- Fe2Al3Ga [C2], +1% biaxial strain in the (001) plane, other dimensions held: r²SCAN average nearest-neighbor distance 2.489 Å, minimum distance from Ga to its nearest neighbors 2.500 Å, maximum first-shell bond length around gallium 2.718 Å
- Zn2ScAl3O8 [R-3m], on the lattice of Zn2ScGa3O8: HSE average nearest-neighbor distance 1.977 Å, Al-site bond length averaged over the 6 nearest neighbours 1.967 Å
- ordered Ga0.5Al0.5N [No. 156], on the lattice of InAlN2: GGA-PBEsol average nearest-neighbor distance 2.016 Å, Ga-site bond length averaged over the 4 nearest neighbours 2.050 Å
- potassium silanide (KSiH3) [No. 11], on the lattice of RbSiH3: r²SCAN average nearest-neighbor distance 1.816 Å, K-site bond length averaged over the 9 nearest neighbours 3.003 Å